First-principles data

[GGA-PBE] Si2TiZr in Pmn21, No. 31, (100)-oriented surface, 5.6 Å film: density of electronic states g(E) within roughly 0.2 eV on either side of the Fermi level = 0.542 states/eV per atom